Within PBE0-D3(BJ), the gas-phase reaction GaMe2Et → GaMeEt + Me is found to have a Ga-C bond distance to the departing ligand in the reactant complex of 1.966 angstrom, a cumulative Wiberg-Mayer bond order of the leaving ligand to the remaining fragment of 0.87, a relaxed bond force constant k_relaxed for the bond that dissociates of 224 N/m, a Q_Bader(L), L = leaving ligand, reactant geometry of -0.44 e and an electronic dissociation energy to frozen fragments of 358 kJ mol⁻¹.
Within a collision-limit estimate on CCSD(T)//PBE0-D3(BJ), the gas-phase reaction TaEt5 → TaEt4 + Et (remark: not checked against measurements) is found to have a log10 of the upper limit to the high-pressure-limit rate constant (s⁻¹) at 200 °C of -3.8, a log10 of the upper limit to the high-pressure-limit rate constant (s⁻¹) at 300 °C of 0.5 and a log10 of the upper limit to the high-pressure-limit rate constant (s⁻¹) at 400 °C of 3.5.